Compound, Functional, Remark, log10 of the reverse reaction rate per site in s⁻¹ at unit coverages and 300 °C
reaction Ir(MeCp)* + O* → Ir(cyclo[C(CH2)CHCHCHCH])* + OH* on Ir(211), harmonic transition-state theory on rev-vdW-DF2, "this method missed its lab check on barriers; an adsorbate's ring lies on the surface, and has nearly left its metal", -1.6